Calculated properties

| Formula | Theory | Remark | Density [g/cm³] |
|---|---|---|---|
| amorphous Zn59Si21W20 oxide | r²SCAN+rVV10 | a learned potential made the glass | 5.20 |